First-principles data

Task: estimate the GW (G₀W₀@PBE) result for neutral O_i in monoclinic V3LiO8 (P21/m) (48 atoms/cell).
Answer: calculated largest energy gap near the Fermi level 2.449 eV and calculated energy of the lowest unoccupied state relative to the highest occupied state 2.449 eV

Q: What does HSE06 give for monoclinic WNiLaNaO6 (P21/m)?
A: The calculated largest energy gap near the Fermi level is 4.056 eV, the calculated energy of the lowest unoccupied state relative to the highest occupied state is 4.056 eV and the maximum atom-resolved spin moment is 1.741 Bohr magnetons.

Task: estimate the HSE06 result for rhombohedral Pb2KRbI6 (R3).
Answer: calculated largest energy gap near the Fermi level 2.567 eV and calculated energy of the lowest unoccupied state relative to the highest occupied state 2.567 eV

Task: estimate the PBEsol result for Ir_Mg in wurtzite MgSe (P63mc) (Ir doping level: 6.25%).
Answer: calculated largest energy gap near the Fermi level 0.627 eV and calculated energy of the lowest unoccupied state relative to the highest occupied state 0.627 eV
Experiment gives undoped MgSe (zinc blende, F-43m) a band gap of 4.05 eV (300 K).